Computed values

Formula  Space group  Method  Volume [A^3/atom]
brannerite-type CuV2O6  C2/m  r2SCAN+U+rVV10  11
Zr7Ge2C6  P63/mmc  DFT (r2SCAN)  15
orthorhombic Nb4Sr3O12  Pmma  DFT (r2SCAN)  13
BaAu2O2  I41/amd  r2SCAN+rVV10  19